First-principles data

ωB97M-V/SMD//B3LYP-D4 with no outer waters gives the aqueous species Fe(C4H2O4)(H2O)4⁺ (octahedral, sextet, ligand bound by 2 carboxyl O; ligand, in any protonation state: maleate) a lowest Wiberg bond order from Fe to the ligand's carboxyl O of 0.42, a highest Wiberg bond order from Fe to the ligand's carboxyl O of 0.43, a lowest Wiberg bond order from Fe to water of 0.19 and a highest Wiberg bond order from Fe to water of 0.22.
ωB97X-D3(BJ) gives the gas-phase adduct of ScBr3 with CH3CH2OH preceding protonolysis to Sc(CH3CH2O)Br2 and HBr (singlet state) an entropy at 298 K and 1 bar relative to the separated reactants of -153.8 J/(mol K) and a total Hirshfeld charge on the first reactant's atoms of -0.32 e.
PBEsol on HSE06 geometries gives C on O's site next to Ti on Hf's site in HfO2 in Pca21 (charge +1, spin 1/2, on the O site with 3 Hf at a mean 2.10 Å, about C1 symmetry, nucleus: O with 3 Hf at 2.12 to 2.22 Å and 1 Ti at 2.19 Å, 2.91 Å from the atom with the most spin) (remark: this charge is never the stable one; the electron may be partly the host's own) an isotropic ¹⁷O hyperfine coupling a of -6.61 MHz, an axial ¹⁷O hyperfine coupling b (A∥ = a + 2b) of -2.36 MHz, a quadrupole coupling eQVzz/h of ¹⁷O of -1.55 MHz and a net spin on the atom (in its Voronoi cell) of 0.018 electrons.
r2SCAN ΔSCF on HSE06 geometries predicts that an O atom (bonded to 2 Si at 1.65 to 1.66 Å with an angle of 144°; 6.9 Å from the defect's centre; 0.1 Å into the Si from the Si/SiO2 interface at the channel's upper face) at interstitial H (charge -1; 2.7 Å into the amorphous SiO2 from the SiO2/ZrO2 interface nearest the channel's upper face) in a stack of ZrO2/SiO2 on Si(001) (remark: atoms' shifts narrowly missed their lab check; one small model of the interface) has a core-level O 1s binding-energy shift (relative to the same atom without the defect) of -0.05 eV.
optB88-vdW on rev-vdW-DF2 geometries gives an ordered monolayer of the carboxylic acid C13H26O2 (R-COOH → RCOO* + H*, R = dodecyl, H* on a surface anion) on bare hexagonal La2O3(0001) (molecules packed at 2.99 per nm², 2 to a cell) (remark: not checked against measurements; includes a rearrangement of the surface) a reaction energy per molecule (from the uncoated surface and the gas, negative if favourable) of -3.25 eV.
LAK on r2SCAN geometries predicts that an In atom (bonded to 6 O; 3.98 Å from the defect) at interstitial H (charge -1; as a hydroxyl; nearest metals Zn at 2.4 Å, Zn at 2.4 Å, Ga at 2.8 Å, In at 2.9 Å and Ga at 3.0 Å) in amorphous phase of In-Ga-Zn-O with 2:1:1 cation stoichiometry (remark: such values missed their lab check, which had only other elements; a learned potential made the glass; it may ionize in a larger cell; metals trap two of the electrons, and in HSE06 such forms are almost never as stable as charge +1) has a quadrupole coupling C_Q of ¹¹⁵In of 236 MHz.
r2SCAN molecular dynamics predicts that the recoil ejection of Cl from the surface of clean Cu(111) + 18.2 Cl/nm² (one trajectory with 4.337 eV imparted along the outward normal to the topmost atom, Cl, held to the surface by 2 Cl-Cu bonds, 0.66 nm² surface cell at 0 K) has a magnetic moment within the Cl's atomic spheres (at 10.64 fs) of 0.00 μB, a magnetic moment within the Cl's atomic spheres (at 23.57 fs) of 0.00 μB, a magnetic moment within the Cl's atomic spheres (at 39.36 fs) of 0.00 μB, a magnetic moment within the Cl's atomic spheres (at 58.95 fs) of 0.31 μB and a magnetic moment within the Cl's atomic spheres (at 78.18 fs) of 0.40 μB.
HSE06 gives Si_Hf near the o-Hf0.5Zr0.5O2(100)/a-SiO2 interface (0.1 Å into the amorphous SiO2 from interface 1, at a site bonded to 6 O, Fermi level at the VBM of orthorhombic Hf0.5Zr0.5O2, against Si and hcp Hf) (remark: one site in one model; includes a wider rearrangement of the stack; not converged with the cell's size; a hybrid's energy for a metal is a doubtful reference; not checked against measurements) a formation energy (charge 0) of 2.64 eV, a formation energy (charge -1) of 8.14 eV and a formation energy (charge -2) of 12.73 eV.